{"formula": "Ti(OMe)4 adsorbed on amorphous HfO2 with 6.7 OH per nm²", "case": "coverage 0.84 per nm², intact", "xc": "r2SCAN+rVV10", "remark": "one small patch, and a learned potential made the glass; a bond of the surface opens", "shortest adsorbate–surface O–Hf distance [Å]": 2.20, "shortest adsorbate–surface Ti–O distance [Å]": 2.02, "maximum change in Ti–O bond length upon adsorption [Å]": 0.171, "maximum change in C–O bond length upon adsorption [Å]": 0.018}